First-principles data

[r²SCAN] Ti4Ir2In5 (P2/m): C11 = 189 GPa, C12 = 64.2 GPa, C13 = 71.4 GPa, C22 = 223 GPa, C23 = 72.1 GPa, C33 = 205 GPa
[r2SCAN+rVV10] rhombohedral titanium vanadium telluride Ti₄VTe₈ (#166): net spin moment = 0.07 μB/atom
[r²SCAN] triclinic lithium tantalum oxide Li₈TaO₆ (#2): density-of-states mass of conduction electrons = 5.6 m_0, 300 K effective density of conduction-band states NC = 3.3e+20 cm^-3, splitting between the lowest CB and the next like-spin CB = 0.17 eV, effective hole mass = 13 m_0, DOS effective mass m*_DOS (holes) = 10 m_0, 300 K effective density of valence-band states NV = 8e+20 cm^-3
[r²SCAN] monoclinic calcium hafnium niobium nitride Ca₂HfNbN₄ (#10): bulk modulus B0 = 193 GPa
[r2SCAN+rVV10] monoclinic Rb₂Tl₂Te₂S (#12): E_form = -0.73 eV/atom
[r²SCAN] tetragonal Sr-Mg-In compound SrMgIn₂ (#123): width of the photon-energy range with hyperbolic dispersion = 0.00 eV, average interband contribution to Im(ε) in the 800–2500 nm range = 33
[r²SCAN] Ca3Au3Zn2 (Cmcm): main component Vzz of the EFG tensor at Zn = 3.11 ×10²¹ V/m², electric field gradient asymmetry η at the zinc nucleus = 0.03, Zn NQCC (absolute value) = 9.18 MHz, highest zero-field quadrupole resonance frequency of the Zn nuclei = 2.75 MHz
[r²SCAN] monoclinic AgBO₂ (#9): density-of-states mass of conduction electrons = 0.88 m_0, 300 K effective density of conduction-band states NC = 2.1e+19 cm^-3, energy difference between the first and second conduction bands = 2.40 eV, effective hole mass = 1.2 m_0, DOS effective mass m*_DOS (holes) = 1.8 m_0, 300 K effective density of valence-band states NV = 6.1e+19 cm^-3
[r2SCAN+rVV10] triclinic C₈H₈N₄S (#2): hole effective mass along a direction 9° from [101̄] = 2.0 m_0, hole mass mh at 17° off the b-axis = 3.4 m_0, effective mass of holes at 31° to the bc-plane normal = 9.9 m_0
[r²SCAN] monoclinic Pd-Pt-Ag compound Pd₃PtAg (#12): magnetic moment on the platinum atom = 0.37 Bohr magnetons
[HSE] rhombohedral palladium fluoride PdF₃ (#167): calculated band gap in one spin channel = 3.22 eV
[r²SCAN] rhombohedral Ca-Ni-Pd compound Ca₂NiPd₃ (#166): Ni 3d PDOS per atom integrated over occupied states = 9.0, nickel 3d band centre (filled states only, Fermi level at zero) = -1.26 eV, Pd 4d PDOS per atom integrated over occupied states = 9.5, palladium 4d band centre (filled states only, Fermi level at zero) = -3.05 eV